Calculated properties

According to optB88-vdW//rev-vdW-DF2, the reaction cyclo[C(CH(CH3)2)CHCHC(CH2)CHCH]* → cyclo[C(C(CH3)2)CHCHC(CH2)CHCH]* + H* on Ru(0001) (remark: not checked against measurements) has a reaction energy at infinite separation of the adsorbed species of -0.10 eV.